Computed values

Compound, Symmetry, System, Method, Remark, Result
Pt2SSe2Te, No. 6, "neutral V_Se center (site 4 of 4), 24 atoms/cell", HSE06+D3(BJ), -, density of states N(E) averaged over approximately E_F ± 0.4 eV 0.239 states/eV per atom
Cu14ZnGe, Amm2, -, DFT-LDA, -, density of states N(E) averaged over approximately E_F ± 0.4 eV 0.303 states/eV per atom
Ca3Mg4Sc, No. 123, "(110) surface, thickness t = 5.3 Å", r2SCAN+D3(BJ), -, vacuum work function 3.08 eV
Ga5N3Se2S, No. 25, -, GGA-PBEsol, -, reflectance R at λ = 589 nm 27.54 %; optical constant n at 589 nm 3.160; extinction coefficient κ (λ = 589 nm) 0.373; optical constant n at 193 nm 2.136; extinction coefficient κ (λ = 193 nm) 2.236
Nb14PtSn, No. 65, "neutral V_Nb center (site 3 of 6), 32-atom supercell, elemental reference states", r²SCAN, -, E_form 3.82 eV
EuCuGa3, No. 107, "(100) surface, thickness t = 4.2 Å", HSE, not the ground state, DOS spin polarization near E_F -25.71 %; largest local spin magnetic moment μ_spin 7.018 μB
cotunnite lead chloride, -, "(001) surface, thickness t = 19.9 Å", r²SCAN, -, electron affinity 4.08 eV
Ba6PtAu2P, No. 146, "neutral V_Au center (site 2 of 2), 40-atom supercell, elemental reference states", HSE, doubtful: it includes the strain energy of another functional's geometry, E_form 1.06 eV